DFT results

[PBE] Cr5Te8 (P-3m1), ε_biax = -1% in the (0001) plane: density of states within about 0.4 eV of the Fermi energy = 0.430 states/eV per atom, spin polarisation near the Fermi level = 68.29 %, largest local magnetic moment (spin contribution) = 3.096 μB, strain-induced change in total energy = 1.214 meV atom⁻¹, ⟨σ_∥⟩ (tension positive) = -0.814 GPa
[PBEsol] Al3AsS3 (R3m): density of states within about 0.2 eV of the Fermi energy = 0.425 states/eV per atom
[PBEsol] InGa2AlO6 (R3), uniaxial strain ∥ [0001]: +1%: unit-cell parameter a = 5.078 Å, cell parameter along the c axis = 13.61 Å, density = 6.183 g/cm^3, mean nearest-neighbor separation = 1.936 Å, minimum first-shell coordination distance d_min of O = 1.901 Å, distance from oxygen to the furthest atom in its first coordination sphere = 2.272 Å
[PBEsol] BST50 (Fm-3m): unit-cell parameter a = 7.885 Å, density = 5.646 g/cm^3, mean nearest-neighbor separation = 2.134 Å
[PBEsol] AlBP2 (P1), ordered variant in P1: energy difference ΔE with respect to the P3m1 ordered configuration = -42.12 meV atom⁻¹
[PBE] HfZrTi2O8 (Pm) (remark: doubtful: it includes the strain energy of another functional's geometry): ΔE_f = -3.21 eV per atom
[r2SCAN] WMoO6 (P4cc), -1.5% biaxial strain in the (100) plane, other dimensions held (remark: without LO-TO splitting): top zone-centre optical mode = 1063 1/cm
[PBEsol] HfZr3S8 (P-43m) (remark: doubtful): harmonic average of the effective mass of holes over crystal directions = 0.662 m_0